| crystal | symmetry | method | remark | result |
|---|---|---|---|---|
| ordered Hf0.25Zr0.75Au2 | #71 | PET-OMAD-S (machine-learned potential) | without LO-TO splitting | maximum zone-center phonon frequency (no LO-TO splitting) 186 cm^-1 |
| MoPdTa4 | #123 | DFT-PBEsol | - | elastic constant C33 266.6 GPa; elastic constant C44 84.77 GPa; directionally averaged bare plasma frequency 4.877 eV; ab-plane unscreened plasma frequency 5.092 eV; Drude plasma energy ħω_p along the c axis 4.417 eV; direction-averaged resistivity scaling figure of merit (ρ_0λ) 9.866 10⁻¹⁶ Ω m² |